Calculated properties

Calculations on a single N-for-O substitution in an amorphous oxide with cation composition In:Ga:Zn = 4:2:3 (at an O site originally bonded to Ga at 1.83 Å, Zn at 2.03 Å, In at 2.18 Å) with DD-PBE0 (remark: a learned potential made the glass; not checked against measurements, and a related check on crystals missed; a single hole may be bound too weakly; one site in one model) yield an effective correlation energy U of 0.36 eV. Calculations on an extra O atom on the S side of free-standing Janus monolayer MoSSe in the 2H phase with HSE06 hybrid DFT (remark: such sites, shapes and spins missed their lab check) yield a total spin moment, charge state 0 of 0.0 μ_B, a shortest O–S interatomic distance at charge 0 of 1.46 Å, a perpendicular height of the O atom above the sheet's outermost atomic plane for q = 0 of 1.38 Å and a Bader net charge on oxygen in charge state 0 of -1.25 e. With HSE06 ΔSCF on r²SCAN+rVV10 geometries, we obtain for an O atom (bonded to C; accepting 2 H bonds from O) of intact adsorbed CF3COOH on hydroxylated α-Al2O3(0001) (15.3 bridging OH/nm²) (coverage 0.73 per nm²) (remark: its lab check passed, but had no case like this; partly dissociated, with a bond stretched by over 18%) an O 1s binding energy (referenced to the vacuum level of the adsorbate-free surface, calibrated to one measured line) of 536.66 eV and an O 1s core-level shift with respect to the substrate line of 2.50 eV. With DFT (PBEsol), we obtain for a vacancy on O's site in MgO (space group Fm-3m) (neutral) (remark: a lower structure may have been missed; this charge state may not be the stable one) a distance of the 6 nearest-neighbour Mg atoms from the vacant lattice site of 2.12 Å. With RPBE-D3//r²SCAN+rVV10, we obtain for Ta(NtBu)(NEt2)3 adsorbed on bare Cu2O(111) (coverage 0.81 per nm², intact) (remark: not checked against measurements; the surface is metastable, as it has a lower form) an Ead (negative values indicate attraction to the surface) of -3.11 eV. With r2SCAN meta-GGA, we obtain for an In atom (neighbours O at 2.08, 2.09, 2.10, 2.11 and 2.15 Å; nearest metal Ga at 2.95 Å) in amorphous In-Ga-Zn oxide (In:Ga:Zn = 2:1:2) (defect-free, quenched sample 1) (remark: not checked against measurements; a learned potential made the glass) an initial-state ΔBE(In 1s) vs. the In mean in the defect-free film of -0.46 eV. With transition-state theory on ωB97M-V//r²SCAN+rVV10, we obtain for Hf(NO3)4 adsorbed on a full inhibitor layer of (dimethylamino)trimethylsilane (bound by SiMe3(NMe2) + H* → SiC3H9* + C2H7N; 2.8 per nm²), less one molecule per cell, on a-SiO2 slab with 4.1 surface OH per nm² (1.45 nm² cell, gas at 10 Pa) (remark: not checked against measurements; one patch of a glass that a learned potential made; the slab has a lower form; with estimated vibrations) a log10 of the equilibrium site occupancy (fraction of sites) by the intact molecule at 250 °C, neglecting reactions of -6.0. With r2SCAN meta-GGA, we obtain for missing O atom near the interface of amorphous HfO2 with amorphous SiO2 (0.3 Å into the amorphous HfO2 from interface 1, at a site bonded to 1 Hf + 1 Si) (remark: one site in one model; a lower structure may be missing; the same calculation in HSE06 missed its lab check) an ε(+2/0) − E_VBM, a-HfO2 of 2.38 eV. Calculations on Rh5Mg2GeB2 (space group P4/mbm) (r2SCAN structure) with r²SCAN with spin–orbit coupling + Boltzmann transport with a constant relaxation time (remark: the same calculation in r2SCAN missed its lab check on Hall coefficients for a constant mean free path) yield a low-field Hall coefficient R0 for H ∥ a at T = 295 K of 11.1 ×10⁻¹⁰ m³/C, a low-field ordinary RH (295 K, H ∥ c) of 7.92 ×10⁻¹⁰ m³/C and an ordinary ⟨RH⟩ (295 K, B → 0, orientation average) of 10.1 ×10⁻¹⁰ m³/C. With PBEsol on rescaled r²SCAN geometries, we obtain for Cl trapped at a vacancy in Ir (space group Fm-3m) (Cl next to 9 Ir, including the vacancy's formation, Cl taken from Cl2 gas) (remark: not checked against measurements) a dissolution energy neglecting zero-point vibrations of 4.12 eV and a solution energy including r2SCAN zero-point energy of 4.14 eV. Calculations on the gas-phase dissociative electron attachment e⁻ + SiHEt3 → SiEt3⁻ + H with PBE0-D3(BJ)//ωB97X-D3(BJ) (remark: not checked against measurements) yield a thermochemical threshold at 0 K of 2.93 eV. Calculations on an isolated pair of neutral Ne and Hf atoms (lowest electronic state found, relative to the separate atoms) with scalar-relativistic CCSD(T) (remark: not checked against measurements; lacks spin-orbit coupling, which matters here) yield an interaction energy at a separation of 1 Å of 75.52 eV, an interaction energy at a separation of 1.1 Å of 49.12 eV, an interaction energy at a separation of 1.2 Å of 31.94 eV, an interaction energy at a separation of 1.3 Å of 20.69 eV, an interaction energy at a separation of 1.4 Å of 13.40 eV and an interaction energy at a separation of 1.5 Å of 8.748 eV.